Within RPBE ΔSCF on r²SCAN+rVV10 geometries, a Cl atom (bonded to Si, and to Mo of the surface; one of 3 alike) of intact adsorbed SiCl4 on bare Mo(110) (coverage 0.89 per nm²) (remark: not checked against measurements; at best metastable, as a reacted form is lower) is found to have a core-level Cl 2p3/2 binding-energy shift (relative to Cl bonded to Si in gaseous SiCl4, after adding the adsorbate-free surface's work function) of -1.45 eV.
Within HSE06 on r²SCAN geometries, LiTaO3 (R3c) (LiNbO3-type structure, in compression along [10-10], other stresses relaxed) (remark: not checked against measurements; in r2SCAN an instability sets in before the peak) is found to have an ideal compressive strength (estimated at r2SCAN's peak strain) of 56.5 GPa.
Within optB88-vdW//rev-vdW-DF2, the reaction of Co(CO)4(g) with Si2H6(g) to give CoSi2(s), 4 CO(g) and 3 H2(g) (remark: this method missed its lab check, putting depositions too far uphill) is found to have an electronic reaction energy of 0.71 eV, a reaction free energy with each gas at 1 bar (200 °C) of -2.34 eV, a reaction free energy with each gas at 1 bar (300 °C) of -2.91 eV and a reaction free energy with each gas at 1 bar (400 °C) of -3.49 eV.
Ag_Ni at the Σ3 (112)[1-10] STGB in CsCl-type NiAl (substituting for Ni 2.4 Å from the boundary plane, one solute atom per 0.80 nm²) was studied in r2SCAN (remark: not checked against measurements), where its segregation energy from a substitutional site in bulk NiAl (negative if bound) equals 0.04 eV.